Calculated properties

Hf4Zr2CO2 in C2/m by vdW-DF3-opt1 -> atomic volume 15.5 Å³ per atom
La4Ni6Pt2SiGe7 in I-42m by HISS -> atomic volume 17.2 Å³ per atom